First-principles data

SevenNet-0 (machine-learned potential) predicts that CsRbNaAlH6 (F-43m) has a volume of 15.6 Å³/atom.
r2SCAN gives L12 Mn3Pt (Pm-3m) (+1.2% uniaxial strain along [110]) a density of states within about 0.2 eV of the Fermi level of 0.535 states/eV per atom, a mean Fermi velocity of 4.376 10⁵ m/s, a spin polarisation near the Fermi level of -43.55 %, a largest spin moment on one atom of 4.062 μB, an energy relative to the unstrained cell of -4.087 meV/atom and a uniaxial stress, positive in tension of -2.627 GPa. In experiments on unstrained Mn3Pt (Cu3Au type, Pm-3m), the ordered moment is 3 μB (for Mn, 77 K, atomically ordered).
RS-DDH gives Sc6InAlN8 (R3m) a calculated band gap of 1.19 eV.
r2SCAN+D3(BJ) predicts that monoclinic arsenic selenide (P2_1/c, no. 14) (remark: without LO-TO splitting) has a top optical phonon of 284 cm-1.
r2SCAN gives CrB-type YSi (Cmcm) (+1.6% uniaxial strain along [100]) a calculated band gap of 0.00 eV. When unstrained YSi (Cmcm) is measured, the band gap is 0 eV (metallic, no gap).
PBEsol gives monoclinic Sc3C2 (C2/m, no. 12) a calculated band gap of 0.00 eV.
r2SCAN+D3(BJ) predicts that trigonal ordered Sn0.8Si0.2S0.8Se1.2 (P3m1, no. 156) has a volume of 24.0 Å³/atom.
r2SCAN+D3(BJ) gives CdSnGeO5 (C2/c) (remark: doubtful) a hole mass (harmonic mean over directions) of 3.333 m_e.